Simulation summary

MoPt6In in No. 123
functional: r2SCAN meta-GGA
net magnetization: 0.10 T
spin polarisation P(EF): 52 %